According to r²SCAN, Ca2CuF8 (100) (space group #12) (8.9 Å film) has a net magnetization of 0.09 μ_B/atom.